formula	case	functional	remark	isotropic ⁷³Ge hyperfine coupling a [MHz]	axial ⁷³Ge hyperfine coupling b (A∥ = a + 2b) [MHz]
Ge	defect pair of S at a substitutional site and In at a substitutional site (SGe–InGe), at the measured lattice, charge 0, spin 1/2, about C3v symmetry, nucleus: Ge with 4 Ge at 2.45 Å, 6.1 Å from the atom with the most spin, mean of 6 alike	PBEsol on HSE06 geometries	the cell is far too small for this state; sensitive to the k-mesh; the isotropic part lacks core polarization	-16.7	-0.34